DFT results

Task: estimate the r2SCAN+rVV10 result for the band of the O-H stretch of hydrogen-bonded OH bonded to Hf and Si (one mode per cell) at the reacting site before the step O-HfCl3* + H2S → O-HfCl2(SH)* + HCl (earlier: HfCl4 binds at O-H and loses Cl as HCl) on SiO$_{2}$(101) (α-cristobalite, 4.9 single silanols/nm²) (1.6 nm² per periodic cell) (remark: such values missed their lab check in r2SCAN+rVV10).
Answer: ω$_{harm}$ 3537 cm⁻¹ and ν̃_harm with H replaced by ²H 2576 cm⁻¹

Task: estimate the r²SCAN result for an O atom (bonded to 1 In and 2 Ga; 2.88 Å from the defect) at an O vacancy holding one H (charge -1; as H on metal; the missing O was bonded to 2 In and 1 Ga; nearest metals Ga at 1.8 Å, In at 2.2 Å, In at 2.5 Å, Ga at 3.2 Å and In at 3.5 Å) in amorphous InGaZnO4 of low density (5.24 g/cm³) (remark: not checked against measurements; a learned potential made the glass; metals trap two of the electrons, and in HSE06 such forms are almost never as stable as charge +1; includes a lasting rearrangement of the glass; without the cell's charged background, about 0.2 eV higher per unit of positive charge; with the core hole its sign may differ).
Answer: O 1s BE shift (initial state only) vs. mean O BE of the defect-free film 0.26 eV and initial-state ΔBE(O 1s) vs. the same atom without the defect 0.16 eV

Task: estimate the rev-vdW-DF2 result for atomic C on CO-precovered Ru(0001) (3.9 CO/nm²) (slab cell with a surface area of 1.02 nm²).
Answer: smallest bond length between C of the adsorbate and Ru of the surface 1.90 Å

Task: estimate the r2SCAN ΔSCF on r2SCAN+rVV10 geometries result for a C atom (bonded to 2 H, C and Ga; one of 2 alike) of intact adsorbed GaEt3 on hydroxylated monoclinic HfO$_{2}$(-111) surface (2.3 terminal OH/nm², 2.3 bridging OH/nm²) (surface coverage 0.76 nm⁻²) (remark: its lab check passed, but had no case like this).
Answer: C 1s XPS binding energy referred to the vacuum level of the surface before adsorption and calibrated to a single measured peak 288.28 eV

Q: What does r²SCAN give for migration of the N$_{Si}$–Va$_{Si}$ pair in c-Si (path: the lowest for long-range travel, charge -1) (remark: this method missed its lab check)?
A: The E$_{m}$(ΔV/V$_{0}$ = -1.5%, hydrostatic strain) is 2.891 eV, the E$_{m}$(ΔV/V$_{0}$ = +1.5%, hydrostatic strain) is 2.741 eV, the minimum hopping barrier among orientations at ε$_{biaxial}$ = +2% in the (001) plane is 2.590 eV, the migration energy at -1% strain under uniaxial stress along [110], most favorable orientation is 2.723 eV and the migration energy at +1% strain under uniaxial stress along [110], most favorable orientation is 2.716 eV.